With RPBE//r2SCAN+rVV10, we obtain for the etch step (*P)2(*PH)InBr → the surface without it + InBr(g) (InBr leaving; once the site has reacted with 1 HBr) on clean (110) surface of InP (1.47 nm^2 surface supercell) (remark: not checked against measurements) a reaction energy (to the separated products) of 1.55 eV.
Calculations on the reaction C2H5* + H* → C2H6(g) (recombinative desorption) at a threefold atom at the trench's edge and the dimer atom that it bears (Ga-C2H5 and As-H) on otherwise clean (001) surface of GaAs in the β2(2×4) structure (periodic surface cell, 2.55 nm²) with RPBE//r2SCAN+rVV10 (remark: not checked against measurements; the surface rearranged as it relaxed) yield a reaction energy (to the separated products) of -0.63 eV, a reaction energy (to the adsorbed products, before desorption) of -0.44 eV and a desorption energy of the gaseous product of -0.18 eV.
With optB88-vdW//rev-vdW-DF2, we obtain for the reaction ZrBr4* + AlI3* → AlBrI3* + ZrBr3* on Al-terminated D023-ZrAl3(110) (remark: this method puts whole depositions too far uphill) a reaction energy (each species adsorbed separately) of 1.40 eV.
With r2SCAN+rVV10, we obtain for the reaction Si-O + HCl → Si-Cl + H-O of one molecule with one Si-O bond in glassy Al2SiO5 (at one 1.57 Å bond of the attacked SiO4 unit, selected for low transition-state energy, the leaving O bridging 1 Si and 1 Al at an angle of 134°) (remark: this method missed its lab check on reaction energies; a learned potential made the glass; other bonds change too; the search is unsure in glasses with a metal; the attacked bond doesn't fully break; includes a lasting rearrangement of the glass) a reaction energy (from the free gas and the empty glass, negative if favourable) of 0.20 eV.
Calculations on the etch step (*Si)SiF3 + Cl(g) → *Si• + SiClF3(g) (Cl• breaking the last Si-Si back bond; once the site has reacted with 2 F2) on dimer-reconstructed Si(100)-(2×1) surface with each dimer atom capped by one F (1.18 nm^2 surface supercell) with HSE06-D3(BJ)//r2SCAN+rVV10 (remark: not checked against measurements; its electronic state is in doubt; without the halogen atom's spin-orbit coupling) yield a reaction energy (from the separated reactants to the adsorbed products, before desorption) of -2.79 eV.
Calculations on the reaction CF2* → CF* + F* on Pt(111) with rev-vdW-DF2 (remark: not checked against measurements) yield a reaction energy (each species adsorbed separately) of 0.02 eV.
With rev-vdW-DF2, we obtain for the reaction HCOOH* → COOH* + H* on Ru(0001) precovered with 1.3 dmbd per nm² (1.59 nm² cell, dmbd: 2,3-dimethylbutadiene) (remark: not checked against measurements) a reaction energy (each species adsorbed separately) of -0.95 eV.
Calculations on the ligand transfer F* + Ga(NMe2)3 → NMe2* + GaF(NMe2)2, which hands NMe2 to a top Zn atom (originally bonded to 4 F and 1 O) on (10-10) surface of fluorinated wurtzite-type ZnO, 11.9 F atoms/nm² (1.34 nm^2 surface supercell) with rev-vdW-DF2//r2SCAN+rVV10 (remark: not checked against measurements; its electronic state is in doubt; the path was followed in a higher electronic state; the surface is metastable, as it has a lower form) yield a reaction energy (from the separated reactants to the adsorbed products, before desorption) of -1.28 eV and a desorption energy of the gaseous product of 0.49 eV.
With optB88-vdW//rev-vdW-DF2, we obtain for Ni–ligand bond scission in Ni(CH3N(CH2)CH2CH2N(CH3)CH3)* forming Ni* and CH3N(CH2)CH2CH2N(CH3)CH3* on NiAl(100) with Al termination (remark: this method puts whole depositions too far uphill) a reaction energy (each species adsorbed separately) of 0.30 eV.
With rev-vdW-DF2 on r2SCAN+rVV10 geometries, we obtain for the reaction In-O + CH3OH → In-OCH3 + H-O of one molecule with one In-O bond in amorphous In2O3 (at one 2.16 Å bond picked as typical, with the attacked In bonded to 6 O, and the leaving O to 4 In at angles of 100°, 110° and 127° to the bond) (remark: the same calculation in r2SCAN+rVV10 missed its lab check on reaction energies; a learned potential made the glass; other bonds change too; the search is unsure in glasses with a metal; the molecule falls apart with no barrier; includes a lasting rearrangement of the glass) a reaction energy (from the free gas and the empty glass, negative if favourable) of 3.72 eV.
With optB88-vdW//rev-vdW-DF2, we obtain for the reaction Cu(Cp)* + H* → Cu* + CpH* on Al/Cu-terminated θ-CuAl2(101) (remark: this method puts whole depositions too far uphill) a reaction energy (each species adsorbed separately) of 0.44 eV.
With rev-vdW-DF2, we obtain for the reaction CO* → C* + O* on Al-terminated RuAl(100) precovered with 11.2 CO per nm² (cell cross-section 1.07 nm^2) (remark: not checked against measurements; an adsorbed state may be short-lived; the layer rearranges into a higher form than its reference, and a lower one may exist) a reaction energy (each species adsorbed separately) of 0.56 eV.
Calculations on the surface reaction CH3CH2OH(ad) → CH3CH2O(ad) + H(ad) on ethylbenzene-modified Mo(110) (1.7 molecules nm⁻²) (1.75 nm² cell, PhEt: ethylbenzene) with r2SCAN+rVV10//rev-vdW-DF2 (remark: not checked against measurements; the search may have missed a lower arrangement of the layer) yield a reaction energy (each species adsorbed separately) of -1.73 eV.
Calculations on the reaction O-H* + O-Cu(dmap)* → (O)2Cu* + Hdmap (later ligand exchange; following O-H* + Cu(dmap)2 → O-Cu(dmap)* + Hdmap; the grafted Cu is bonded to one O of the surface; dmap = 1-dimethylamino-2-propoxo) on amorphous SiO2 with 4.1 OH/nm² (periodic surface cell, 1.45 nm²) with RPBE//r2SCAN+rVV10 (remark: not checked against measurements; may be largely strain; one patch of a glass that a learned potential made) yield a reaction energy (to the separated products) of 1.44 eV, a reaction energy (to the adsorbed products, before desorption) of 0.24 eV and a desorption energy of the gaseous product of 1.20 eV.
With RPBE//rev-vdW-DF2, we obtain for the reaction Ir(Cp)* → Ir(cyclo[CCHCHCHCH])* + H* on Ir(100) (remark: this method puts whole depositions too far uphill; an adsorbate's ring lies on the surface, and has nearly left its metal) a reaction energy (each species adsorbed separately) of 0.92 eV.
Calculations on the reaction Al-O + H2S → Al-SH + H-O of one molecule with one Al-O bond in glassy LaAlO3 (Al–O scission at a site chosen as representative, 1.78 Å bond, target Al bound to 4 O, leaving-group O shared by 2 Al and 2 La at 95°, 100° and 135° to the cleaved bond) with r2SCAN+rVV10 (remark: this method missed its lab check on reaction energies; a learned potential made the glass; other bonds change too; the search is unsure in glasses with a metal; the molecule falls apart with no barrier; includes a lasting rearrangement of the glass) yield a reaction energy (from the free gas and the empty glass, negative if favourable) of 2.56 eV.
With rev-vdW-DF2 on r2SCAN+rVV10 geometries, we obtain for the reaction Si-O + CH3OH → Si-OCH3 + H-O of one molecule with one Si-O bond in porous OSG (SiCOH) with CH3/Si = 2/3 (Si27C18O45H54 cell) (mean value for 3 representative bonds) (remark: the same calculation in r2SCAN+rVV10 missed its lab check on reaction energies; the glass is a bond-switching model) a reaction energy (from the free gas and the empty glass, negative if favourable) of 0.16 eV.
With r2SCAN+rVV10//rev-vdW-DF2, we obtain for the elementary step CH3N* → CH3* + N* on the Al/Cu-terminated η2-CuAl(001) surface, with cell axes ordered b < c < a (remark: not checked against measurements) a reaction energy (each species adsorbed separately) of -0.40 eV.
With optB88-vdW//rev-vdW-DF2, we obtain for H loss from adsorbed SiH2Cl2 to give SiHCl2* and H* on the Co/Si termination of CoSi(100) after preadsorption of 3.4 CO/nm² (cell cross-section 1.17 nm^2) (remark: not checked against measurements) a reaction energy (each species adsorbed separately) of 0.21 eV.
With PBE0-D3(BJ) on r2SCAN+rVV10 geometries, we obtain for the reaction Si-O + H2S → Si-SH + H-O of one molecule with one Si-O bond in amorphous La2Si2O7 (at one typical bond) (remark: the same calculation in r2SCAN+rVV10 missed its lab check on reaction energies; a learned potential made the glass; the search is unsure in glasses with a metal; many such bonds gave no path) a reaction energy (from the free gas and the empty glass, negative if favourable) of 1.40 eV.
With rev-vdW-DF2, we obtain for the reaction SiH3Cl* → SiH3* + Cl* on Si-terminated NiSi2(111) precovered with 1.7 PF3 per nm² (1.15 nm² cell) (remark: not checked against measurements; an adsorbed state may be short-lived) a reaction energy (each species adsorbed separately) of -1.03 eV.
Calculations on the reaction Si-H + H2 → Si-H + H2 of one molecule with one Si-H bond in hydrogenated amorphous silicon carbonitride (SiCN:H) with 21% H (modelled as Si46N32C26H28) (lowest found in a search over such bonds) with rev-vdW-DF2 on r2SCAN+rVV10 geometries (remark: the same calculation in r2SCAN+rVV10 missed its lab check on reaction energies; the glass is a bond-switching model; this glass's gap and easiest reactions may be those of defects; an exchange, so it measures only a rearrangement of the glass) yield a reaction energy (from the free gas and the empty glass, with the by-product removed to the gas, negative if favourable) of 0.00 eV.
Calculations on the reaction I* + H* → HI(g) (recombinative desorption) at neighbouring atoms of two dimers in one row (Ge-I and Sn-H) on otherwise clean Ge(001)-2×1 (2.56 nm² cell) with rev-vdW-DF2//r2SCAN+rVV10 (remark: not checked against measurements) yield a reaction energy (to the separated products) of 1.38 eV.
Calculations on the reaction HfH(cyclo[CCHCHCHCH])Cp(NH)Cl* → HfH(cyclo[CCHCHCHCH])(NH)Cl* + (Cp)* on Hf/N-terminated HfN(100) with r2SCAN+rVV10//rev-vdW-DF2 (remark: this method puts whole depositions too far uphill) yield a reaction energy (each species adsorbed separately) of -0.01 eV.